r²SCAN gives ScTaAg2Ga2 (space group No. 26) a formation energy of -0.2 eV/atom.